DFT results

compound, space group, case, functional, result
SnInPd2, "P4/mmm, #123", cell parameters taken from Pd2InAl, DFT-r2SCAN, "DOS near EF (about ±0.2 eV) 0.275 states/eV per atom; direction-averaged ωp 6.977 eV; basal-plane Drude plasma energy ħω_p 7.072 eV; product of resistivity and electron mean free path, averaged over directions 10.81 10⁻¹⁶ Ω m²; (ρλ)_ab 10.31 10⁻¹⁶ Ω m²; ρ0λ along c 11.95 10⁻¹⁶ Ω m²"
Pt4VMnMo2, "Cmmm, #65", -, DFT-PBEsol, DOS near EF (about ±0.2 eV) 0.795 states/eV per atom; spin polarization near the Fermi level 7.34 %; largest local spin magnetic moment μ_spin 2.879 Bohr magnetons
YRu2P2, I4/mmm, -, DFT-PBEsol, "DOS near EF (about ±0.2 eV) 0.370 states/eV per atom; direction-averaged ωp 4.307 eV; basal-plane Drude plasma energy ħω_p 3.731 eV; intraband plasma frequency ωp (E ∥ c) 5.273 eV; product of resistivity and electron mean free path, averaged over directions 15.67 10⁻¹⁶ Ω m²; (ρλ)_ab 19.12 10⁻¹⁶ Ω m²"
Cu4Ni, "I4/m, #87", cell parameters taken from PdCu4, DFT (LDA), DOS near EF (about ±0.2 eV) 0.434 states/eV per atom
AlCu3, "P6_3/mmc, #194", -, DFT-PBEsol, DOS near EF (about ±0.2 eV) 0.316 states/eV per atom; energy relative to the Fm-3m phase -20.65 meV per atom
TiSn, P63/mmc, -, DFT-HSE06, DOS near EF (about ±0.2 eV) 0.336 states/eV per atom; average electron speed at the Fermi level 4.245 10⁵ m/s
Al6NbZr, "Cmmm, #65", -, DFT-HSE06, DOS near EF (about ±0.2 eV) 0.213 states/eV per atom
NbWSSe3, P3m1, +1.6% biaxial strain in the (0001) plane, BEEF-vdW, DOS near EF (about ±0.2 eV) 0.579 states/eV per atom; strain-induced change in total energy 6.213 meV per atom; average in-plane stress (tensile positive) 2.892 GPa
Cu2AgNi, "I-4m2, #119", -, HISS, DOS near EF (about ±0.2 eV) 0.271 states/eV per atom; average electron speed at the Fermi level 10.09 10⁵ m/s
GaAu2Mn, "Fm-3m, #225", +1.2% axial strain in the [110] direction, DFT (LDA), DOS near EF (about ±0.2 eV) 0.434 states/eV per atom; average electron speed at the Fermi level 7.367 10⁵ m/s; spin polarization near the Fermi level -17.05 %; largest local spin magnetic moment μ_spin 3.680 Bohr magnetons
LaAu2Cd2, I4/mmm, on the lattice of LaAu2Ag2, SOGGA, DOS near EF (about ±0.2 eV) 0.436 states/eV per atom
Pd2TaTiSi2, "Amm2, #38", -, r2SCAN+rVV10, DOS near EF (about ±0.2 eV) 0.688 states/eV per atom